Computed values

[PET-OMat-S+D3(BJ) (machine-learned potential)] trigonal Zn4Cd4S7Se in P3m1: bulk elastic modulus = 63 GPa
[PET-MAD-S 1.6 (machine-learned potential)] In3SbAs2 in I-4m2: enthalpy of formation = -0.3 eV atom⁻¹